Computed values

Compound, Space group, System, Method, Remark, Surface energy [J/m2], observed
Ag, -, "(311) surface, 8.6-Å-thick slab", PET-OMat-S (machine-learned potential), -, 0.82, Ag (Fm-3m): mean surface energy 1.13 J/m² (solid-vapor)
PdAu8Zn6, R-3, "(0001) surface, 10.6 Å film", PBEsol, -, 0.88, -
melilite-type Be₂Y₂SiO₇, -, "(100) surface, 10.9-Å-thick slab", HISS, doubtful: it includes the strain energy of another functional's geometry, 1.42, -
Hf₂PdSi₂, "C2/m, monoclinic", "(100) surface, 8.9-Å-thick slab", PBEsol, -, 2.30, -
Au₆Ag₅Ge, "Immm, orthorhombic", "(001) surface, 12.2-Å-thick slab", SG4, doubtful: it includes the strain energy of another functional's geometry, 1.18, -
Mg₅Rh₆Cu, "Immm, orthorhombic", "(001) surface, 13.0-Å-thick slab", WC, doubtful: it includes the strain energy of another functional's geometry, 1.79, -
MgScPt, "P6̄2m, hexagonal", "(101̄0) surface, 12.3-Å-thick slab", PBEsol, -, 1.33, -
HfSbTe, Immm, "(100) surface, 9.6 Å film", PBEsol, -, 1.22, -